Calculated properties

Task: estimate the GGA-PBEsol result for GePtS3Se (space group Pm).
Answer: hole mass (harmonic mean over directions) 0.910 m_e

Q: What does HLE16 give for Na4BaAs2 (space group R-3m) (+3% biaxial strain in the (10-10) plane, other dimensions held)?
A: The hole mass (harmonic mean over directions) is 0.506 m_e.

Task: estimate the r²SCAN+D3(BJ) result for C₁₄H₈Hg₂I₄S₆ (space group P1̄) (+2.25% (001) biaxial strain, out-of-plane dimension fixed) (remark: doubtful).
Answer: hole mass (harmonic mean over directions) 2.404 m_e

Q: What does LMBJ give for Cd₃HgS₂Te₂ (space group Pm)?
A: The hole mass (harmonic mean over directions) is 0.290 m_e.